First-principles data

DFT (PBEsol) predicts that the band of the symmetric N-C stretch of CH3 bonded to N (3 modes per cell) at the reacting site after the step Zn-O-H* + Hf(NMe2)4 → Zn-O-Hf(NMe2)3* + HNMe2 (earlier: ZnMe2 binds at O-H and loses Me as CH4, then H2O replaces the grafted group's Me with OH, releasing CH4) on hydroxylated α-cristobalite SiO₂(101) (single silanols, 4.9 OH/nm²) (1.6 nm² cell) (remark: the product may have lower forms) has a mean length of the stretching bonds of 1.454 Å.